DFT results

H_O in a-InZnO (In:Zn = 1:2), site-averaged; HSE06 (relaxed in HSE06) (remark: a learned potential made the glass; not checked against measurements; leaves out levels buried in the valence band, so may be too shallow; some of its traps are shallow in r2SCAN, and may ionise in a larger cell); occupied defect-state KS energy minus CBM energy, charge -1 -0.49 eV
zinc blende Al0.75Sc0.25N with Y on 12.5% of the cation sites, stress-free, one quasi-random Al30Sc12Y6N48 cell; r2SCAN meta-GGA (remark: not checked against measurements); energy difference from the wurtzite phase, E − E_wurtzite 121.7 meV per formula unit